Calculated properties

Crystal, Symmetry, Functional, Energy width ΔE of the hyperbolic window [eV], Average interband ε₂ between 800 and 2500 nm
Ca3ZrZn4 intermetallic, "P4/mmm, no. 123", r2SCAN, 0.00, 33
YIr2Al2 intermetallic, "I4/mmm, no. 139", r2SCAN, 0.00, 32
tantalum diselenide (TaSe2), "R-3m, no. 166", r2SCAN+rVV10, 0.58, 13
BaPt2InSn, P4/nmm, r2SCAN, 0.00, 38
Sr2Pd4SnBi3 intermetallic, "P-4m2, no. 115", r2SCAN+rVV10, 0.00, 32
Cr2Ni9Ga intermetallic, "P4/mmm, no. 123", r2SCAN, 0.00, 58
Zn5Ga8Al intermetallic, "I-4, no. 82", r2SCAN, 0.00, 107
La2Pt2Ga, C2/c, r2SCAN, 0.00, 44
Au3Sb, Pmmn, r2SCAN, 0.00, 61
Nb12IrIn3 intermetallic, "Pmmm, no. 47", r2SCAN, 0.00, 60
Ca4Pd2Ag3 intermetallic, "P-3m1, no. 164", r2SCAN, 0.00, 32
LaNiAl9 intermetallic, "P63/mmc, no. 194", r2SCAN, 0.00, 80
Sr2AuIn intermetallic, "P4/mmm, no. 123", r2SCAN, 0.00, 31
YCu2GeSi, "I4mm, no. 107", r2SCAN, 0.00, 23
La2PdGa8 intermetallic, "P4/mmm, no. 123", r2SCAN, 0.00, 50
BaRh2Zn3 intermetallic, "P6/mmm, no. 191", r2SCAN, 0.00, 30
La2PS, "Pmmn, no. 59", r2SCAN+rVV10, 0.00, 1.1
Sr2RhPt3In4 intermetallic, "P-4m2, no. 115", r2SCAN, 0.00, 46
Pd3Au2Sb2 (palladium gold antimonide), "C2/m, no. 12", r2SCAN, 0.00, 33
ScAg6Zn8 intermetallic, "R-3, no. 148", r2SCAN, 0.00, 63
YCoIrSi2 (yttrium cobalt iridium silicide), "I-4m2, no. 119", r2SCAN, 0.00, 29
Sc8Rh intermetallic, "I4/mmm, no. 139", r2SCAN, 0.00, 36
HgZnF5 (mercury zinc fluoride), "C2/c, no. 15", r2SCAN, 0.90, 3.6
Y6MgIn intermetallic, "P4/mmm, no. 123", r2SCAN, 0.00, 35
Mg2RhSn2 intermetallic, "C2/m, no. 12", r2SCAN, 0.00, 34
Sr3Ag2Ga4 intermetallic, "C2/m, no. 12", r2SCAN, 0.00, 34
BaMg2InGa intermetallic, "I4mm, no. 107", r2SCAN, 0.00, 18
LaAg2Ga intermetallic, "Amm2, no. 38", r2SCAN, 0.00, 44
Sr3In9Ge2 (strontium indium germanide), "Immm, no. 71", r2SCAN, 0.00, 54
La2Sc2As2O, "I4/mmm, no. 139", r2SCAN, 0.00, 22
Mg8GaAl2, Immm, r2SCAN, 0.00, 48
YCu2Zn4 intermetallic, "I4/mmm, no. 139", r2SCAN, 0.00, 30